Simulation summary

Within HSE, the (100) surface of BaRuIrGe2 [I-4m2] (4.3 Å film) is found to have a theoretical band-gap energy of 0.00 eV.
Al_Sb^× (next to 4 Ga) in AlGa4Sb5 [I-4, No. 82] (30 atoms per supercell) was studied in HSE, where its theoretical widest DOS gap near the Fermi level E_F equals 0.892 eV and its theoretical E_gap (HOMO-LUMO) equals 0.000 eV. Experimentally, Al0.2Ga0.8Sb (alloy, F-43m) has a band gap of 0.94 eV (300 K, cast ingot, p-type 8.6e17 to 2.8e18 cm-3, optical).